## ferroelectric o-phase (Pca21) Hf0.5Zr0.5O2 (001) layer between two grounded Ta-terminated TaN (111) contacts, single-domain ordered alloy with 8 cation layers, abrupt contacts to rock-salt TaN strained to the film's lattice, zero of polarization at cubic fluorite, polarized toward the top contact, where 1/2 O is added per outermost cation
PBEsol with a finer k-mesh on r2SCAN+rVV10 geometries results
remark: not checked against measurements; an electrode reconstructed; an electrode reconstructed in the reference capacitor; includes any change in the interface's reconstruction
uncorrected oxygen incorporation energy at the stoichiometric interface with respect to O2 at 0 K: -4.48 eV per O added

## a shorted capacitor of polar (Pca21) ZrO2 (001) between Mo(110) electrodes, 8 cation planes thick, bcc Mo strained to fit the film, abrupt single-domain model, polarization counted from cubic fluorite, with 1 O added for each outermost cation at its top interface, polarized toward the top interface
LDA on r2SCAN+rVV10 geometries results
remark: not checked against measurements; an energy is sensitive to the k-mesh; includes any change in the interface's reconstruction
uncorrected oxygen incorporation energy at the stoichiometric interface with respect to O2 at 0 K: -4.49 eV per O added

## a shorted capacitor of wurtzite Al0.67Sc0.33N (0001) between Ti-ended TiN(111) electrodes, 8 cation planes thick, ordered alloy with zigzag chains of the rarer cation, rock-salt TiN strained to fit the film, single domain, with 1/3 O added for each outermost cation at its top interface, polarized away from the top interface
LDA on r2SCAN+rVV10 geometries results
remark: not checked against measurements; the electrode is strained by up to 5.6%; an interface reacted; includes any change in the interface's reconstruction
uncorrected oxygen incorporation energy at the stoichiometric interface with respect to O2 at 0 K: -4.72 eV per O added